First-principles data

| Compound | Space group | Case | Theory | Remark | Result |
|---|---|---|---|---|---|
| tetragonal Ti2N | P42/mnm, #136 | Ag interstitial migration | PBEsol on r2SCAN geometries | not checked against measurements | diffusion barrier along [001] 0.47 eV; activation energy for migration in three dimensions 2.55 eV; transition-state solution energy of Ag, highest saddle, vs. elemental bulk Ag 5.78 eV |
| the gas-phase ligand exchange TaF5 + SiH2I2 → TaF4I + SiH2FI | - | - | transition-state theory with Eckart tunneling on ωB97M-V//ωB97X-D3(BJ) | not checked against measurements | log10 per-collision reaction probability (HPL, 100 °C) -11.1; log10 per-collision reaction probability (HPL, 200 °C) -9.9; log10 per-collision reaction probability (HPL, 300 °C) -9.1; log10 per-collision reaction probability (HPL, 400 °C) -8.5 |
| acid-promoted hydrolysis of the Si–C linkage in Si(OH)3–CH2SiH3 (model compound for SiC or SiCO) with aqueous H3O⁺ | - | no further explicit waters, etchant at 1 mol/L, direct path with no adduct | DLPNO-CCSD(T)/CBS//B3LYP-D4 plus ωB97M-V/SMD solvation | this method missed its lab check; the change with temperature is unreliable; with so few waters the separated reactants lie too high, so the etchant seems too reactive | lg(k/s⁻¹) per bond from Eyring theory at 80 °C and c(etchant) = 1 mol/L -7.2; lg(k/s⁻¹) per bond from Eyring theory at 160 °C and c(etchant) = 1 mol/L -4.6 |
| amorphous Ga-Zn mixed oxide with a molar Ga-to-Zn ratio of 1:1 | - | Zn atom (bonded to 3 O and 1 H; to 4 O without the defect; 1.71 Å from the defect) at an O vacancy holding one H (charge +1; as H on metal; the missing O was bonded to 2 Ga and 2 Zn; nearest metals Zn at 1.8 Å, Zn at 2.0 Å, Ga at 2.5 Å, Zn at 3.0 Å and Ga at 3.0 Å) | LAK on r2SCAN geometries | such values missed their lab check; a learned potential made the glass | C_Q (e²qQ/h) of ⁶⁷Zn -13.6 MHz |
| wurtzite AlN with 12.5% Zn and 12.5% Ti on the cation sublattice | - | zero external stress, single Al36Zn6Ti6N48 SQS cell, concerted ferroelectric switching via layered hexagonal geometry | HSE06 on r2SCAN+rVV10 geometries | - | theoretical electronic band gap (at the transition state) 1.74 eV |
| pair of neutral Be and Rh atoms in vacuum | - | most stable electronic state found, E = 0 for the dissociated atoms | scalar-relativistic MP2 | not checked against measurements | two-body interaction energy at 0.4 Å separation 729.8 eV; two-body interaction energy at 0.45 Å separation 523.6 eV; two-body interaction energy at 0.5 Å separation 385.1 eV; two-body interaction energy at 0.6 Å separation 220.3 eV; two-body interaction energy at 0.7 Å separation 130.4 eV; two-body interaction energy at 0.8 Å separation 77.18 eV |
| Ta(CH3CH(CH2)CH3)Cl4(ads) on Al3Ta(110) (Al termination) | - | - | optB88-vdW//rev-vdW-DF2 | the same calculation in rev-vdW-DF2 missed its lab check | formation energy taking Ta(s), CH4(g), HCl(g) and H2(g) as the reference states -2.90 eV |
| Al2O3(0001) (α phase, clean surface) | - | C atom (bonded to 2 H, C and Zn, and to Al of the surface; C-C 1.54 Å, C-Zn 2.02 Å, C-surface Al 2.31 Å) of intact adsorbed ZnEt2, adsorbate coverage of 0.73 per nm² | r2SCAN ΔSCF on r2SCAN+rVV10 geometries | not checked against measurements; at best metastable, as a reacted form is lower | core-level C 1s binding-energy shift (relative to C bonded to 2 H, C and Zn in gaseous ZnEt2) 0.60 eV; initial-state part of the C 1s shift (relative to C bonded to 2 H, C and Zn in gaseous ZnEt2) 1.58 eV; final-state (screening) part of the C 1s shift (relative to C bonded to 2 H, C and Zn in gaseous ZnEt2) -0.98 eV |
| gas-phase reaction TiI(NMe2)3 → Ti(NMe2)3 + I | - | - | PBE0-D3(BJ) | - | bond dissociation enthalpy at 298 K 335.1 kJ mol⁻¹; reaction entropy at 298 K and 1 bar 143 J/(mol K) |
| Pca2₁ Hf0.5Zr0.5O2 with 6.25% Sc on cation sites, compensated by vacancies on 1.56% of O sites | - | ε_biax = 0%, (001) film, one Hf15Zr15Sc2O63 SQS, monodomain, axes: 1 long, 3 along P (P = 0 in fluorite) | DFT-LDA | not checked against measurements | elastic stiffness C44 84 GPa; elastic stiffness C55 90 GPa; elastic stiffness C66 125 GPa |
| low-k organosilicate glass (SiCOH) with a 1:1 CH3:Si ratio (Si22C22O33H66 supercell) | - | one triplet O2 molecule, at one supercell's bottleneck, with a closest O–H contact of 2.51 Å and its centre 1.83 Å from the nearest atom of the empty host | rev-vdW-DF2 on r2SCAN+rVV10 geometries | not checked against measurements; the glass is a bond-switching model; the search can miss sites where the gas takes an electron or reacts; the top is approximate, as no saddle converged | permeation barrier (highest point on the lowest-barrier path through the glass, relative to the free gas) 0.08 eV; diffusion activation energy E_D (maximum along the most favourable pathway through the glass, measured from the most stable site) 0.27 eV |
| clean Si(100)-p(2×2) surface with asymmetric dimers | - | N atom (in H8NSi3; bonded to 3 Si) of reacted trisilylamine (split into H8NSi3 (on Si) and H (on Si)), adsorbate coverage of 0.85 per nm² | r2SCAN ΔSCF on r2SCAN+rVV10 geometries | its lab check passed, but had no case like this; other products may be lower | N 1s XPS peak position on a binding-energy scale zeroed at the adsorbate-free surface's vacuum level and calibrated with one measured line 403.33 eV |
| a 5-atom Rh cluster on Ta(110) | - | unreacted with the surface | r2SCAN+rVV10 | this method missed its lab check | energy of the heaped or upright form less the flat-lying form 3.53 eV |
| gas-phase abstraction reaction of Cl atoms with SiHCl3 to give SiCl3 and HCl | - | - | ωB97X-D3(BJ) | - | length of the first reactant's silicon–hydrogen bond undergoing reaction 1.47 angstrom; Mayer bond order of the reacting Si-H bond in the first reactant 0.94; net charge on the Si atom in reactant 1 by Hirshfeld partitioning 0.35 e |
| 4H-SiC | - | complex of a C self-interstitial and O in an interstitial position (C_i–O_i), 4H polytype, charge +2, Cs symmetry, local vibrational mode: the 4th highest of 6 found about its light atoms, mostly of atoms other than the defect's C and O, in a phonon gap | r2SCAN meta-GGA | its lab check passed, but had no case like this; further local modes may be missing | ¹²C→¹³C isotope shift of the harmonic frequency for one C atom 1.39 Å from the defect's C -12.3 cm⁻¹ |
| aqueous-phase oxidation, with HO2⁻ as the oxidant, of the silicon–germanium bond in the Si(OSiH3)3-GeH3 cluster used to model SiGe under its native oxide | - | multistep oxidation in 1 M etchant with 3 extra explicit solvent waters | LC-ωPBE-D3(BJ)/SMD//B3LYP-D4 | this method missed its lab check; ωB97M-V's barriers for Ge and SiGe are far above those from measured etch rates | Gibbs free energy of activation ΔG‡ at 25 °C for the greatest climb from the reactants or any previously reached minimum 61.3 kJ mol⁻¹; lg(k/s⁻¹) per bond from Eyring theory at 25 °C and c(etchant) = 1 mol/L 2.1 |
| an isolated pair of neutral V and Mn atoms | - | lowest electronic state found, relative to the separate atoms | scalar-relativistic r2SCAN | not checked against measurements; r2SCAN's free V atom has a configuration that isn't the lowest in CCSD(T) | two-body interaction energy at 1.4 Å separation 0.906 eV; two-body interaction energy at 1.5 Å separation -0.592 eV; two-body interaction energy at 1.6 Å separation -1.215 eV |
| Bi at an Pd site in a-Pd78Cu6Si16 | - | site-averaged | PBEsol on r2SCAN geometries | not checked against measurements; a learned potential made the glass | substitution energy relative to bulk Bi and bulk Pd 0.42 eV |
| TiSi2-type TiGe2 | - | r2SCAN-relaxed structure, a < b < c | LAK + Boltzmann transport with a constant mean free path | not checked against measurements | Δρ_⊥/ρ_0 (orbital, averaged over three axes, Bλ = 100 T·nm) 0.72 %; Δρ_⊥/ρ_0 (orbital, averaged over three axes, Bλ = 1000 T·nm) 27 %; orbital Δρ/ρ (B ∥ I, three-axis average, Bℓ = 100 T nm) 0.33 %; orbital Δρ/ρ (B ∥ I, three-axis average, Bℓ = 1000 T nm) 11 % |
| reaction RhBr(CO)(g) → RhBr(g) + CO(g) | - | - | CCSD(T)//ωB97X-D3(BJ) | not checked against measurements | bond dissociation energy at 0 K 1.87 eV |
| the aqueous equilibrium [AsO2(HO2)(OH)]⁻ ⇌ [AsO3(HO2)]²⁻ + H⁺ | - | ligand, in any protonation state: peroxide | r2SCAN-D4/SMD//B3LYP-D4 with no outer waters and a literature proton hydration energy | the same calculation in ωB97M-V/SMD missed its lab check; the method's mean absolute error on like measurements is 4.0 log units | acidity constant pK_a at 25 °C 12.5 |
| one extra H2O molecule (intact or dissociated into two OH groups) in amorphous In-Ga-Zn-O (In:Ga:Zn = 10:1:1) | - | at a site beside a void where it rests at charge 0 as two hydroxyls, with O bonded to In at 2.26 Å, In at 2.32 Å, In at 2.33 Å, and O bonded to In at 2.15 Å, In at 2.18 Å | HSE06 (relaxed in HSE06) | a learned potential made the glass; not checked against measurements, and a related check on crystals missed; one site in one model | reaction energy for dissociation of the molecule into two hydroxyls -0.80 eV |
| the reaction Mo(N(CH3)2)2* → Mo(N(CH3)2)* + N(CH3)2* on Mo/N-terminated β-Mo2N(001) | - | - | rev-vdW-DF2 | the saddle has no imaginary mode on a rigid slab; an earlier saddle may be higher | Mo–C distance in the transition state, breaking bond 2.96 angstrom; net QTAIM charge on the adsorbate in the transition state -0.65 e; ZPE correction to the forward barrier -0.07 eV |
| a free-standing (001) film of 6 cation layers cut from tetragonal (P42/nmc) HfO2 | - | indexed on a 3.6 × 3.6 × 5.2 Å cell, with 4 H2O taken up on each face per 25 Å² cell | HSE06 on r2SCAN+rVV10 geometries | not checked against measurements; the film left that phase as it relaxed, and what it became depends on the search; some molecules are loosely bound and turn easily; sensitive to the arrangement of H; the k-mesh can miss a band edge | higher of the two faces' vacuum levels minus the valence band edge energy 7.81 eV; IP (surface with the lower vacuum level) 6.52 eV; χ (face with higher E_vac) 2.28 eV; electron affinity (EA) on the lower-vacuum-level side 0.99 eV; theoretical electronic band gap (counting any surface states) 5.53 eV |
| H/a-InGaZnO4 (6.9 atoms nm⁻² adsorbed on the clean surface) | - | lateral cell area of 1.16 nm² | r2SCAN+rVV10 | a rebuilt layer, which a real surface needn't reach; from a provisional projection; one patch of a glass that a learned potential made | mean ICOHP of the intact back bonds to Ga, In, Zn before the modification (surface O bonded to 1 H of the added atoms) -4.40 eV; mean ICOHP of the intact back bonds to Ga, In, Zn after the modification (surface O bonded to 1 H of the added atoms) -4.05 eV |
| C dangling bond (backed by three Si, a C adatom over a second-layer C) near the interface of nitrided SiO2 on the polar faces of 4H-SiC | - | 0.4 Å into the amorphous SiO2 from interface 1, the Si face, (0001), of 4H-SiC against nitrided SiO2 | HSE06 hybrid DFT | one site in one model; this method missed its lab check | U_eff = E(q+1) + E(q−1) − 2E(q) at q = 0 0.66 eV |
| clean tungsten (110) surface | - | reaction HfCp2Me2 → Hf(C5H5)2Me* + Me* (HfCp2Me2 = bis(cyclopentadienyl)dimethylhafnium) at a full inhibitor layer of (dimethylamino)trimethylsilane (bound by SiMe3(NMe2) → SiC5H14N* + ½ H2; 2.0 per nm²), lateral cell area: 1.48 nm² | r2SCAN+rVV10 | not checked against measurements; a product has no bond to the surface, and might desorb; the inhibitors move aside, over an unknown barrier | ΔE, separated reactants → adsorbed products -0.04 eV |
| sublimation 1/2 Ga2(C5H8N3)2(Me)4(s) → GaC7H14N3(g) (C5H8N3 has SMILES C1CN2CC[N-]C2=N1) | - | ordered model of a disordered molecular solid, space group P-1, 2 formula units in the primitive cell, assumed isostructural with the aluminum analog | rev-vdW-DF2 | this method missed its lab check on differences between like compounds; this functional's sublimation energies depend on the pseudopotentials | vibrationless sublimation energy Δ_subE at 0 K 192.2 kJ mol⁻¹; latent heat of sublimation at 298 K, estimated by subtracting 2RT from the static energy 187.3 kJ mol⁻¹ |
| F-terminated m-ZrO2(-111) (18.0 F nm⁻²) | - | reaction Zr(CH3)* + F* + CH4(g) → Zr(CH3)2* + HF(g) at a top Zr atom (originally bonded to already come out onto the surface, 6.4 Å from its site, and has 6 F), with surface reconstruction, 1.33 nm² surface cell | r2SCAN+rVV10 | not checked against measurements; includes a rearrangement of the surface; the surface has many rebuilt forms, and lower ones may exist; the surface is metastable, as it has a lower form | reaction energy of the ligand's uptake 2.78 eV |
| gas-phase fragmentation reaction [W(PF3)2]⁺ → [PF3]⁺ + W(PF3) | - | - | ωB97M-V//ωB97X-D3(BJ) | not checked against measurements; a ground state's spin is unsure | E_diss at 0 K 6.06 eV |
| interstitial oxygen in amorphous indium gallium zinc oxide (In:Ga:Zn = 2:1:1) | - | at a site where it rests at charge 0 as a peroxide ion, with O bonded to In at 2.25 Å, In at 2.38 Å, In at 2.43 Å, and O bonded to In at 2.27 Å, Ga at 2.34 Å, In at 2.47 Å, Fermi level at the conduction band minimum, against ½O2 | HISS | a learned potential made the glass; not checked against measurements, and a related check on crystals missed; a single hole may be bound too weakly; one site in one model; includes a lasting rearrangement of the glass | defect formation energy, q = -1 -0.14 eV |
| monoclinic (P21/c) ZrO2 with Ba on 3.12% of the cation sites and Nb on 6.25% of the cation sites | - | stress-free, one quasi-random Zr29Nb2BaO64 cell | HSE06 hybrid DFT | - | average clamped static dielectric constant 21.7; smallest principal component of the clamped static dielectric tensor 17.5; middle principal static relative permittivity at fixed strain 22.8; maximum principal value of the clamped static dielectric tensor (constant strain) 24.6 |